Formula, Symmetry, Theory, Vertex-corrected QSGW band gap [eV], E_g^dir (QSGW + vertex) [eV], experiment
sinoite (Si₂ON₂), -, QSGW with the vertex, 8.07, 8.07, -
AlZn₂LiSe₄, I-42m, QSGW with the vertex, 3.79, 3.79, -
rock-salt CaO, Fm-3m, QSGW with the vertex, 7.32, 7.75, "band gap = 7.0 eV, smallest direct gap = 6.88 eV (NaCl type, single crystal, 2 K, direct gap at X point)"
Sb₂TeSe₂, R-3m, QSGW with the vertex, 0.86, 0.86, -
Sr₂PBr, R-3m, QSGW with the vertex, 3.02, 3.02, -
Cd₄TeS₃, R3m, QSGW with the vertex, 1.18, 1.18, -
MgAs₂O₆, P-31m, QSGW with the vertex, 6.78, 6.91, -
chalcopyrite SnBeAs₂, -, QSGW with the vertex, 1.59, 1.86, -
wurtzite CdSe, -, QSGW with the vertex, 2.12, 2.12, "band gap = 1.7 eV (bulk), band gap = 1.7 eV (300 K)"
kesterite SnZnNa₂S₄, -, QSGW with the vertex, 3.93, 3.93, band gap = 3.1 eV (tetragonal)
Mg2TeSe, R3m, QSGW with the vertex, 3.54, 3.54, -
Zn₃Ag₂F₈, C2/m, QSGW with the vertex, 6.53, 6.53, -